Calculated properties

Formula & Space group & Case & Functional & Remark & Result \\
\hline
Pt5In & P-62m & +1.6% biaxial strain in the (0001) plane & PET-OMat-S (machine-learned potential) & - & energy relative to the unstrained structure 7.154 meV per atom; mean in-plane stress (negative in compression) 3.988 GPa \\
LaAuZn$_{2}$Sn & I4mm, No. 107 & - & SevenNet-l3i5 (machine-learned potential) & - & volume 22.8 Å3/atom \\
Gd$_{3}$RbNa$_{2}$S$_{6}$ & C2/m, No. 12 & - & r2SCAN & - & calculated E$_{g}$ 2.37 eV \\
Nb$_{3}$V$_{2}$ & Fmmm, No. 69 & - & LDA & - & N(E) within ~0.4 eV of E$_{F}$ 1.494 states/eV per atom \\
Cu2SnTe3 & Imm2 & at 1.5 GPa & PBEsol & - & N(E) within ~0.2 eV of E$_{F}$ 0.137 states/eV per atom \\
Ti$_{3}$MoAl$_{2}$ & P$\bar{3}$m1, No. 164 & - & HSE06 & without LO-TO splitting & highest optical phonon frequency at Γ 387 cm⁻¹ \\
PbSnSSe & R3m, No. 160 & +1.6% uniaxial strain along [1-100] & B1WC & - & calculated E$_{g}$ (direct) 0.592 eV \\
Al$_{3}$InS$_{4}$Se$_{2}$ & Cm, No. 8 & - & PBEsol & doubtful & hole conductivity effective mass (directional harmonic mean) 0.765 m_0 \\
HfTiTe$_{4}$ & Imm2, No. 44 & - & TPSS & doubtful: it includes the strain energy of another functional's geometry & ΔE$_{f}$ -0.56 eV/atom \\
Hf2Zr2CN3 & P3m1 & - & HISS & - & calculated E$_{g}$ 0.00 eV \\
SrCdS2O8 & R-3 & - & r2SCAN & - & ΔE$_{f}$ -1.96 eV/atom \\
Zr$_{2}$OS & P6$_{3}$/mmc, No. 194 & - & rSCAN & doubtful: it includes the strain energy of another functional's geometry & ΔE$_{f}$ -2.11 eV/atom \\
Sr$_{2}$Cu$_{2}$CdO$_{2}$Se$_{2}$ & I4/mmm, No. 139 & - & HSE06 & - & single-crystal elastic constant C13 37.39 GPa; single-crystal elastic constant C33 86.21 GPa; single-crystal elastic constant C44 25.17 GPa; Poisson's ratio ν$_{H}$ in the Hill approximation 0.296; polycrystalline longitudinal sound velocity 4.368 km/s; polycrystalline shear wave velocity 2.350 km/s \\
AlBN$_{2}$ & R3m, No. 160 & +1.5% uniaxial strain along [0001] & HSE06 & - & calculated E$_{g}$ (direct) 5.134 eV \\
CoPdNi4 & F-43m & - & mBEEF & - & volume 11.5 Å3/atom \\
C11b Cr$_{2}$Al & - & -0.8% biaxial strain in the (110) plane & MS2 & - & volume 12.1 Å3/atom \\
SmTlSe$_{2}$ & R$\bar{3}$m, No. 166 & - & HSE06 & - & calculated E$_{g}$ 0.00 eV \\
CoSb2-type iridium dinitride & - & +2.4% biaxial strain in the (010) plane, other dimensions held & HISS & - & calculated E$_{g}$ 1.34 eV \\
CoWP$_{2}$ & P6$_{3}$/mmc, No. 194 & - & LDA & - & ΔE$_{f}$ -0.67 eV/atom \\
Ti2CoAl2 & I4mm & - & EAM (force field) & - & volume 15.9 Å3/atom \\
AlPbO$_{3}$ & P$\bar{3}$1m, No. 162 & - & HSE06 & - & calculated E$_{g}$ 1.21 eV \\
Si$_{2}$SeS$_{3}$ & P2$_{1}$, No. 4 & - & SCAN+rVV10 & - & volume 24.0 Å3/atom \\
RuCu$_{5}$ & R32, No. 155 & - & LDA & - & N(E) within ~0.2 eV of E$_{F}$ 0.829 states/eV per atom \\
alpha-stannous sulfide & Pnma, No. 62 & +1.2% biaxial strain in the (010) plane & r2SCAN & without LO-TO splitting & highest optical phonon frequency at Γ 295 cm⁻¹ \\